According to r2SCAN meta-GGA, orthorhombic In8Bi4Se3S (C222) has a density of 7.612 g cm⁻³, a mean distance to the closest neighbouring atom of 2.875 Å, a cell parameter a of 8.578 Å, a lattice parameter b of 11.96 Å, a c lattice constant of 8.605 Å and a mean bond length at the Se site for 6-fold coordination of 2.983 Å.
At the DFT (PBEsol) level, a (100)-oriented surface of tetragonal CaMgSi2P4 (I-4) (slab thickness = 9.5 Å) shows a γ_surf of 0.9 J/m^2.
At the r2SCAN meta-GGA level, the neutral Nb_i defect in cubic Nb2F5 (Im-3m) (simulation box of 42 atoms) shows a maximum atomic displacement in the host lattice of 0.250 Å.
According to HSE06 hybrid DFT, a (100)-oriented surface of tetragonal AgCu2PSe4 (I-42m) (slab thickness = 11.4 Å) has an E_vac − E_VBM of 6.0 eV.